DFT results

| Crystal | Symmetry | Theory | Remark | ΔH$_{f}$ [eV per atom] | experimental value |
|---|---|---|---|---|---|
| BaMnPBi | I4/mmm, No. 139 | DFT (r2SCAN) | doubtful: it includes the strain energy of another functional's geometry | -0.88 | - |
| rock salt SnTe | Fm$\bar{3}$m, No. 225 | PET-MAD-S 1.6 (machine-learned potential) | - | -0.28 | formation enthalpy = -59.4 kJ/mol |